Simulation summary

a free-standing (011) film of 8 cation layers cut from monoclinic (P21/c) Hf0.5Zr0.5O2 (Hf and Zr in alternate planes, with 2 × (O replaced by 2 F) on each face per 38 Å² cell) was studied in r²SCAN+rVV10 (remark: not checked against measurements), where its mean bond length of F bound to 1 cation (at the surface) equals 1.89 Å, its mean Bader charge of F bound to 1 cation (at the surface) equals -0.66 e, its mean bond length of F bound to 2 cations (at the surface) equals 2.10 Å, its mean Bader charge of F bound to 2 cations (at the surface) equals -0.74 e, its mean bond length of F bound to 3 cations (at the surface) equals 2.25 Å and its mean Bader charge of F bound to 3 cations (at the surface) equals -0.79 e. Within r²SCAN+rVV10, a free-standing (101) film of 8 cation layers cut from tetragonal (P42/nmc) ZrO2 (indexed on a 3.6 × 3.6 × 5.2 Å cell, with 4 × (O replaced by 2 F) on each face per 45 Å² cell) (remark: not checked against measurements; it may have no barrier to the lower form; only metastable) is found to have a mean bond length of F bound to 1 cation (at the face with the lower vacuum level) of 1.90 Å, a mean Bader charge of F bound to 1 cation (at the face with the lower vacuum level) of -0.66 e, a mean bond length of F bound to 2 cations (at the face with the lower vacuum level) of 2.14 Å, a mean Bader charge of F bound to 2 cations (at the face with the lower vacuum level) of -0.75 e, a mean bond length of F bound to 3 cations (at the face with the lower vacuum level) of 2.22 Å and a mean Bader charge of F bound to 3 cations (at the face with the lower vacuum level) of -0.78 e. a free-standing (101) film of 8 cation layers cut from polar orthorhombic (Pca21) HfO2 (polar axis c, with 1 × (O replaced by 2 F) on each face per 36 Å² cell) was studied in r²SCAN+rVV10 (remark: not checked against measurements; it may have no barrier to the lower form; only metastable), where its mean bond length of F bound to 1 cation (at the polarization's positive face) equals 1.91 Å, its mean Bader charge of F bound to 1 cation (at the polarization's positive face) equals -0.70 e, its mean bond length of F bound to 2 cations (at the polarization's positive face) equals 2.15 Å, its mean Bader charge of F bound to 2 cations (at the polarization's positive face) equals -0.77 e, its mean bond length of O bound to 3 cations (at the polarization's positive face) equals 2.11 Å and its mean Bader charge of O bound to 3 cations (at the polarization's positive face) equals -1.29 e. the 6-cation-layer unsupported (001) slab of anatase TiO₂ (space group I41/amd) (2×2 cell, with 1 × (O replaced by 2 F) on each face per 57 Å² cell) was studied in r²SCAN+rVV10 (remark: not checked against measurements), where its mean bond length of F bound to 1 cation (at the surface) equals 1.77 Å, its mean Bader charge of F bound to 1 cation (at the surface) equals -0.61 e, its mean bond length of F bound to 2 cations (at the surface) equals 2.07 Å, its mean Bader charge of F bound to 2 cations (at the surface) equals -0.73 e, its mean bond length of O bound to 2 cations (at the surface) equals 1.91 Å and its mean Bader charge of O bound to 2 cations (at the surface) equals -1.09 e.